Within HSE06 hybrid DFT, Si on O's site in rhombohedral LaAlO3 (R-3c) (remark: r2SCAN misplaces the host's 4f levels; the host's gap may be too narrow) is found to have a (+2/+4) thermodynamic transition level above the valence band edge of 3.40 eV, a (+2/+4) thermodynamic transition level below the conduction band edge of 2.08 eV, a (0/+2) thermodynamic transition level above the valence band edge of 3.64 eV and a (0/+2) thermodynamic transition level below the conduction band edge of 1.84 eV. The Ir_Cd defect in ordered Mg0.75Cd0.25Te (P-43m, #215) (alloy with ordered site occupancies) was studied in HSE06 hybrid DFT (remark: spin-orbit coupling matters here, and is left out; less sure for a partly filled d or f shell; a charge may not be stable; the host's gap may be too narrow), where its (+1/+2) thermodynamic transition level above the valence band edge equals 0.13 eV and its (+1/+2) thermodynamic transition level below the conduction band edge equals 2.62 eV. Within HSE06 hybrid DFT, the Pd_Ga defect in beta-Ga2O3 (Ga site in a shell of 6 O, mean radius 2.00 Å, charge states 0 and -1 with net moments of 1 μB and 2 μB respectively) is found to have a (-1/0) thermodynamic transition level above the valence band edge of 3.15 eV and a (-1/0) thermodynamic transition level below the conduction band edge of 1.06 eV. The (P_C + Ti_Si) complex in 4H-SiC (P63mc, #186) (on the quasi-cubic site of C and the quasi-cubic site of Si, net spin 0 μB at charge +1 and 1 μB at charge 0) was studied in r2SCAN meta-GGA (remark: this method missed its lab check), where its (0/+1) thermodynamic transition level above the valence band edge equals 2.04 eV and its (0/+1) thermodynamic transition level below the conduction band edge equals 0.57 eV. Within DD-RSH-CAM, vanadium (V, which isn't a vacancy) on B's site in BN (F-43m) (remark: less sure for a partly filled d or f shell; this method missed its lab check) is found to have a (+1/+2) thermodynamic transition level above the valence band edge of 0.39 eV, a (+1/+2) thermodynamic transition level below the conduction band edge of 6.15 eV, a (0/+1) thermodynamic transition level above the valence band edge of 2.06 eV, a (0/+1) thermodynamic transition level below the conduction band edge of 4.48 eV, a (-1/0) thermodynamic transition level above the valence band edge of 5.96 eV and a (-1/0) thermodynamic transition level below the conduction band edge of 0.58 eV. Within G0W0 from r²SCAN + r²SCAN relaxation energies, a bismuth substitutional on aluminum in ordered In0.25Al0.75As (P-43m, #215) (chemically ordered alloy) (remark: spin-orbit coupling matters here, and is left out; not converged with the cell's size; not checked against measurements) is found to have a (+1/+2) thermodynamic transition level above the valence band edge of 0.50 eV and a (0/+1) thermodynamic transition level above the valence band edge of 0.98 eV. Within HISS, As on Ge's site in rutile GeO2 (P42/mnm) (net spin 1 μB at charge 0 and 0 μB at charge -1) (remark: one charge is never the lowest (negative U); this method missed its lab check) is found to have a (-1/0) thermodynamic transition level above the valence band edge of 4.03 eV and a (-1/0) thermodynamic transition level below the conduction band edge of 1.01 eV. The W_Al defect in ordered Ga0.25Al0.75P (P-43m, #215) (alloy with ordered site occupancies) was studied in DD-RSH-CAM (remark: spin-orbit coupling matters here, and is left out; less sure for a partly filled d or f shell), where its (0/+1) thermodynamic transition level above the valence band edge equals 1.56 eV, its (0/+1) thermodynamic transition level below the conduction band edge equals 0.90 eV, its (-1/0) thermodynamic transition level above the valence band edge equals 2.23 eV and its (-1/0) thermodynamic transition level below the conduction band edge equals 0.23 eV. Within HISS, the N_O defect in ordered Hf0.5Zr0.5O2 (Pc, #7) (O site, CN = 2 Hf + 2 Zr, ⟨d⟩ = 2.19 Å, M = 1 μB (q = 0) and 0 μB (q = -1), metastable geometry for q = 0) (remark: one charge is never the lowest (negative U); this method missed its lab check) is found to have a (-1/0) thermodynamic transition level above the valence band edge of 2.16 eV and a (-1/0) thermodynamic transition level below the conduction band edge of 4.34 eV. Within r²SCAN with HSE06 band edges, the Mn_Nb defect in ferroelectric LiNbO3 (remark: less sure for a partly filled d or f shell; the host's gap is unsure; this method missed its lab check) is found to have a (-2/-1) thermodynamic transition level above the valence band edge of 3.34 eV, a (-2/-1) thermodynamic transition level below the conduction band edge of 1.69 eV, a (-3/-2) thermodynamic transition level above the valence band edge of 3.61 eV and a (-3/-2) thermodynamic transition level below the conduction band edge of 1.42 eV. Within dielectric-dependent range-separated hybrid r²SCAN, an adatom of Se on free-standing monolayer 1T-ZrSe2 (remark: one charge is never the lowest in HSE06 (negative U); a charge is only barely stable; such values missed their lab check) is found to have a (+1/+2) thermodynamic transition level above the valence band edge of 0.23 eV, a (+1/+2) thermodynamic transition level below the conduction band edge of 1.59 eV and a defect level ε(+2/+1) with respect to the vacuum level of -6.26 eV. Si on Ga's site next to a vacancy of Ga in zinc-blende GaP (F-43m) (in its lowest form at each charge) was studied in DD-r²SCAN (remark: the spin is unsure; not checked against measurements), where its (-1/0) thermodynamic transition level above the valence band edge equals 0.63 eV, its d(ET − EV)/dp, 0/-1 level equals -14 meV/GPa and its pressure coefficient of EC − ε(0/-1) equals -4 meV/GPa. The (C_Al + Cl_O) complex in sapphire (Al2O3) (ground-state configuration in each charge state) was studied in DD-r²SCAN (remark: not checked against measurements), where its (0/+1) thermodynamic transition level above the valence band edge equals 6.01 eV, its d(ET − EV)/dp, +1/0 level equals 7 meV/GPa and its pressure coefficient of EC − ε(+1/0) equals 43 meV/GPa. The (C_O + Sn_Hf) complex in baddeleyite-type HfO2 (ground-state configuration in each charge state) was studied in HSE06 hybrid DFT (remark: not checked against measurements), where its (+2/+4) thermodynamic transition level above the valence band edge equals 2.50 eV, its d(ET − EV)/dp, +4/+2 level equals -19 meV/GPa and its pressure coefficient of EC − ε(+4/+2) equals 19 meV/GPa. Within HSE06 hybrid DFT, the (Hf_Si + V_N) complex in β-Si3N4 (N site with Si coordination number 3 and average bond distance 1.73 Å, supercell moment 0 μB for charge +3, 1 μB for charge +2, metastable atomic arrangement for charge +2) (remark: one charge is never the lowest (negative U)) is found to have a (+2/+3) thermodynamic transition level above the valence band edge of 0.48 eV and a (+2/+3) thermodynamic transition level below the conduction band edge of 5.29 eV. The Si_i defect in ordered Ga0.875Al0.125As (F-43m, #216) (alloy with ordered site occupancies) was studied in r²SCAN with HSE06 band edges (remark: a lower state may be missing; spin-orbit coupling matters here, and is left out), where its (0/+2) thermodynamic transition level above the valence band edge equals 0.83 eV and its (0/+2) thermodynamic transition level below the conduction band edge equals 0.66 eV. The Fe_Mg defect in MgO (overall spin moment 4 μB when the defect charge is 0, 3 μB when it is -1) was studied in r2SCAN meta-GGA (remark: this method missed its lab check), where its (-1/0) thermodynamic transition level above the valence band edge equals 5.07 eV and its (-1/0) thermodynamic transition level below the conduction band edge equals 0.62 eV. The Co_Zr defect in tetragonal ZrO2 was studied in G0W0 from r²SCAN + r²SCAN relaxation energies (remark: less sure for a partly filled d or f shell; a charge may not be stable; a lower state may be missing; an unsure finite-size correction; the host's gap may be too narrow; not converged with the cell's size; not checked against measurements), where its (-5/-4) thermodynamic transition level above the valence band edge equals 5.66 eV. The Ru_Ti defect in tetragonal SrTiO3 (overall spin moment 2 μB when the defect charge is +2, 3 μB when it is +1) was studied in DD-r²SCAN (remark: depends on the cell's size; the host itself traps this carrier about as well; may include a distortion of the host itself), where its (+1/+2) thermodynamic transition level above the valence band edge equals 0.50 eV and its (+1/+2) thermodynamic transition level below the conduction band edge equals 3.26 eV. Within r²SCAN+rVV10, Hf on W's site beside O on Se's site in free-standing monolayer 2H-WSe2 (remark: such values missed their lab check) is found to have a (-1/0) thermodynamic transition level above the valence band edge of 0.56 eV, a (-1/0) thermodynamic transition level below the conduction band edge of 1.14 eV, a defect level ε(0/-1) with respect to the vacuum level of -4.78 eV, a (-2/-1) thermodynamic transition level above the valence band edge of 1.56 eV, a (-2/-1) thermodynamic transition level below the conduction band edge of 0.15 eV and a defect level ε(-1/-2) with respect to the vacuum level of -3.79 eV. Within r²SCAN+rVV10 with HSE06 band edges, the Cu_Sb defect in orthorhombic Sb2Se3 (substitutional on Wyckoff letter c (multiplicity 4), selenium coordination number 5, mean neighbour distance 2.84 Å) (remark: a charge may not be stable; less sure for a partly filled d or f shell; a lower state may be missing; this method missed its lab check) is found to have a (-4/-2) thermodynamic transition level above the valence band edge of 1.32 eV and a (-4/-2) thermodynamic transition level below the conduction band edge of 0.09 eV. Within DD-RSH-CAM, Nb on Zn's site in ZnTe (F-43m) (remark: spin-orbit coupling matters here, and is left out; less sure for a partly filled d or f shell) is found to have a (0/+1) thermodynamic transition level above the valence band edge of 1.57 eV, a (0/+1) thermodynamic transition level below the conduction band edge of 1.23 eV, a (-2/0) thermodynamic transition level above the valence band edge of 2.50 eV and a (-2/0) thermodynamic transition level below the conduction band edge of 0.31 eV. The Pd_Sc defect in ordered Sc0.125Al0.875N (Cm, #8) (alloy with ordered site occupancies) was studied in r²SCAN with HSE06 band edges (remark: less sure for a partly filled d or f shell; a charge may not be stable; an unsure finite-size correction; the carriers may be the host's own; the host's gap may be too narrow), where its (+2/+3) thermodynamic transition level above the valence band edge equals 0.23 eV and its (+2/+3) thermodynamic transition level below the conduction band edge equals 5.12 eV. Within r²SCAN+rVV10, Sc adatom on free-standing monolayer 2H-MoTe2 (remark: such values missed their lab check) is found to have a (+1/+2) thermodynamic transition level above the valence band edge of -0.09 eV, a (+1/+2) thermodynamic transition level below the conduction band edge of 1.26 eV and a defect level ε(+2/+1) with respect to the vacuum level of -5.16 eV. Within HSE06 hybrid DFT, Be on Ga's site next to a vacancy of Ga in wurtzite GaN (P63mc) (net spin 2 μB at charge 0 and 3 μB at charge -1) (remark: the same atoms are lower as another defect; may be a broken-symmetry spin state; the spin is unsure) is found to have a (-1/0) thermodynamic transition level above the valence band edge of 1.05 eV and a (-1/0) thermodynamic transition level below the conduction band edge of 2.16 eV. Within HISS, the Ru_Ti defect in rutile TiO2 (overall spin moment 1 μB when the defect charge is +3, 2 μB when it is +2) (remark: depends on the cell's size; the host itself traps this carrier about as well; this method missed its lab check) is found to have a (+2/+3) thermodynamic transition level above the valence band edge of 0.41 eV and a (+2/+3) thermodynamic transition level below the conduction band edge of 3.75 eV. Within HISS, P on Ge's site next to a vacancy of Ge in zinc-blende SiGe (F-43m) (an ordered alloy, net spin 1 μB at charge 0 and 0 μB at charge -1) (remark: the same atoms are lower as another defect; it has rearranged away from the named sites; this method missed its lab check) is found to have a (-1/0) thermodynamic transition level above the valence band edge of 0.82 eV and a (-1/0) thermodynamic transition level below the conduction band edge of 0.53 eV. C on Bi's site in rhombohedral Bi2Te3 (R-3m) was studied in HSE06 hybrid DFT (remark: spin-orbit coupling matters here, and is left out; a charge may not be stable; this method missed its lab check), where its (+1/+3) thermodynamic transition level above the valence band edge equals 0.06 eV, its (-1/0) thermodynamic transition level above the valence band edge equals 0.75 eV and its (-1/0) thermodynamic transition level below the conduction band edge equals 0.11 eV. Within G0W0 from r²SCAN + r²SCAN relaxation energies, the Nb_Ba defect in rhombohedral BaTiO3 (R3m, #160) (remark: less sure for a partly filled d or f shell; the host's gap is unsure; not converged with the cell's size; not checked against measurements) is found to have a (+2/+3) thermodynamic transition level above the valence band edge of 2.51 eV. Y-site vanadium in YAl3N4 (Cm, #8) (alloy with ordered site occupancies) was studied in r²SCAN with HSE06 band edges (remark: less sure for a partly filled d or f shell; the host's gap may be too narrow; this method missed its lab check), where its (+1/+2) thermodynamic transition level above the valence band edge equals 1.68 eV, its (+1/+2) thermodynamic transition level below the conduction band edge equals 2.03 eV, its (0/+1) thermodynamic transition level above the valence band edge equals 2.69 eV and its (0/+1) thermodynamic transition level below the conduction band edge equals 1.02 eV. Within HISS, Au on Si's site next to Ga on Si's site in diamond cubic Si (Fd-3m) (net spin 2 μB at charge 0 and 1 μB at charge -1) (remark: the spin is unsure; this method missed its lab check) is found to have a (-1/0) thermodynamic transition level above the valence band edge of 0.83 eV and a (-1/0) thermodynamic transition level below the conduction band edge of 0.59 eV. Within HSE06 hybrid DFT, Be on Hf's site in 1T-HfS2 (P-3m1) is found to have a (-2/0) thermodynamic transition level above the valence band edge of 0.85 eV and a (-2/0) thermodynamic transition level below the conduction band edge of 1.01 eV.